* a shorted capacitor of polar (Pca21) Hf0.5Zr0.5O2 (001) between Mo(110) electrodes, 8 cation planes thick, ordered alloy, bcc Mo strained to fit the film, single domain, polarization counted from cubic fluorite, with Si in place of all the outermost cations at its top interface, at the bottom electrode: r2SCAN+rVV10 (remark: this method missed its lab check; an interface reacted; includes any change in the interface's bonding) ΔΦB for electrons (P away from electrode − P toward electrode) 0.05 eV, n-type Schottky barrier shift for P away from the electrode relative to P toward it, rescaled to a thick ferroelectric layer 0.05 eV, λ_eff 0.004 angstrom
* a shorted capacitor of polar (Pca21) Hf0.5Zr0.5O2 (111) between Ru(0001) electrodes, 6 cation planes thick, ordered alloy, hcp Ru strained to fit the film, abrupt single-domain model, polarization counted from cubic fluorite, with 1/2 H added for each outermost cation at its top interface, at the top electrode: TASK on r2SCAN+rVV10 geometries (remark: the same calculation in r2SCAN+rVV10 missed its lab check; includes any change in the interface's bonding) ΔΦB for electrons (P away from electrode − P toward electrode) -0.01 eV